DFT results

[Boltzmann equation in r2SCAN] orthorhombic perovskite CaHfO3: share of the lattice thermal conductivity that is tunnelling between modes at 300 K by the Boltzmann equation in r2SCAN = 10.14 %, ratio of the best direction's lattice thermal conductivity to the worst's at 300 K by the Boltzmann equation in r2SCAN = 1.17, lattice thermal conductivity in its worst direction at 300 K by the Boltzmann equation in r2SCAN = 4.47 W/(m K), mean width of the phonons, as a share of their frequency, at 300 K by the Boltzmann equation in r2SCAN = 2.34 %, mean lattice thermal conductivity in r2SCAN at 300 K = 4.91 W/(m K)
[Boltzmann equation in r2SCAN] monazite-type BiPO4: share of the lattice thermal conductivity that is tunnelling between modes at 300 K by the Boltzmann equation in r2SCAN = 28.66 %, ratio of the best direction's lattice thermal conductivity to the worst's at 300 K by the Boltzmann equation in r2SCAN = 1.44, lattice thermal conductivity in its worst direction at 300 K by the Boltzmann equation in r2SCAN = 1.25 W/(m K), mean width of the phonons, as a share of their frequency, at 300 K by the Boltzmann equation in r2SCAN = 4.29 %, mean lattice thermal conductivity in r2SCAN at 300 K = 1.47 W/(m K)
[Boltzmann equation in r2SCAN] HfGeO4 in I41/a: share of the lattice thermal conductivity that is tunnelling between modes at 300 K by the Boltzmann equation in r2SCAN = 2.99 %, ratio of the best direction's lattice thermal conductivity to the worst's at 300 K by the Boltzmann equation in r2SCAN = 1.42, lattice thermal conductivity in its worst direction at 300 K by the Boltzmann equation in r2SCAN = 9.72 W/(m K), mean width of the phonons, as a share of their frequency, at 300 K by the Boltzmann equation in r2SCAN = 1.08 %, mean lattice thermal conductivity at 300 K by the Boltzmann equation in r2SCAN = 12.45 W/(m K), mean lattice thermal conductivity in r2SCAN at 300 K in grains of 20 nm = 4.73 W/(m K)
[Boltzmann equation in r2SCAN+rVV10] Ga4GeSb2Te in No. 121: share of the lattice thermal conductivity that is tunnelling between modes at 300 K by the Boltzmann equation in r2SCAN = 0.82 %, ratio of the best direction's lattice thermal conductivity to the worst's at 300 K by the Boltzmann equation in r2SCAN = 1.14, lattice thermal conductivity in its worst direction at 300 K by the Boltzmann equation in r2SCAN = 12.33 W/(m K), mean width of the phonons, as a share of their frequency, at 300 K by the Boltzmann equation in r2SCAN = 0.76 %, mean lattice thermal conductivity at 300 K by the Boltzmann equation in r2SCAN = 13.46 W/(m K)
[Boltzmann equation in r2SCAN+rVV10] Mg2In2SeS4 in No. 164: share of the lattice thermal conductivity that is tunnelling between modes at 300 K by the Boltzmann equation in r2SCAN = 2.45 %, ratio of the best direction's lattice thermal conductivity to the worst's at 300 K by the Boltzmann equation in r2SCAN = 5.64, lattice thermal conductivity in its worst direction at 300 K by the Boltzmann equation in r2SCAN = 1.60 W/(m K), mean width of the phonons, as a share of their frequency, at 300 K by the Boltzmann equation in r2SCAN = 2.27 %, mean lattice thermal conductivity in r2SCAN with dispersion forces at 300 K = 6.55 W/(m K)
[Boltzmann equation in r2SCAN+rVV10] ordered Mg0.5Cd0.5Se0.5S0.5 in No. 156: share of the lattice thermal conductivity that is tunnelling between modes at 300 K by the Boltzmann equation in r2SCAN = 0.70 %, ratio of the best direction's lattice thermal conductivity to the worst's at 300 K by the Boltzmann equation in r2SCAN = 1.47, lattice thermal conductivity in its worst direction at 300 K by the Boltzmann equation in r2SCAN = 6.87 W/(m K), mean width of the phonons, as a share of their frequency, at 300 K by the Boltzmann equation in r2SCAN = 1.47 %, mean lattice thermal conductivity at 300 K by the Boltzmann equation in r2SCAN = 9.01 W/(m K), mean lattice thermal conductivity in r2SCAN with dispersion forces at 300 K in grains of 20 nm = 3.18 W/(m K)
[Boltzmann equation in r2SCAN] MgSnAsP in I212121: share of the lattice thermal conductivity that is tunnelling between modes at 300 K by the Boltzmann equation in r2SCAN = 1.00 %, ratio of the best direction's lattice thermal conductivity to the worst's at 300 K by the Boltzmann equation in r2SCAN = 1.08, lattice thermal conductivity in its worst direction at 300 K by the Boltzmann equation in r2SCAN = 12.85 W/(m K), mean width of the phonons, as a share of their frequency, at 300 K by the Boltzmann equation in r2SCAN = 0.80 %, mean lattice thermal conductivity at 300 K by the Boltzmann equation in r2SCAN = 13.38 W/(m K)
[Boltzmann equation in r2SCAN+rVV10] zinc-blende CdTe in F-43m: share of the lattice thermal conductivity that is tunnelling between modes at 300 K by the Boltzmann equation in r2SCAN = 2.00 %, ratio of the best direction's lattice thermal conductivity to the worst's at 300 K by the Boltzmann equation in r2SCAN = 1.00, lattice thermal conductivity in its worst direction at 300 K by the Boltzmann equation in r2SCAN = 5.52 W/(m K), mean width of the phonons, as a share of their frequency, at 300 K by the Boltzmann equation in r2SCAN = 2.70 %, mean lattice thermal conductivity in r2SCAN with dispersion forces at 300 K = 5.52 W/(m K); vs measured: thermal conductivity = 0.06 W/(cm K) (300 K)